DFT results

r²SCAN gives amorphous indium gallium oxide (In:Ga = 1:2 in atomic ratio) with interstitial hydrogen (Fermi level at the conduction band minimum, against ½H2) (remark: a learned potential made the glass; not checked against measurements) a standard deviation of the defect formation energy across sites (q = +1) of 0.26 eV and a formation energy standard deviation across sites (charge -1, -1 state restricted to the hydride) of 0.30 eV. LAK predicts that Rh7Mg4As6 (space group Im-3m) (r2SCAN structure) has a ρ₀λ product (constant mean free path approximation) of 28.4 ×10⁻¹⁶ Ω m².